LAK with a full core hole on r2SCAN geometries gives an O atom (neighbours Ga at 1.89 Å (which has 4 O), In at 2.12 Å (6 O), Zn at 2.17 Å (4 O), In at 2.19 Å (5 O); 2.78 Å from the defect) at an O vacancy (charge 0; the missing O was bonded to 1 In, 1 Ga and 2 Zn; nearest metals In at 1.7 Å, Zn at 1.9 Å, Zn at 2.1 Å, Ga at 2.6 Å and In at 3.3 Å) in amorphous InGaZnO$_4$ (a-InGaZnO$_4$) (1 eV broadening, energies calibrated against the measured ZnO peak) (remark: not checked against measurements; a learned potential made the glass) a peak cross-section of the O K-edge absorption (1st of 2 peaks) of 1.26 Mb and a peak cross-section of the O K-edge absorption (2nd of 2 peaks) of 0.69 Mb.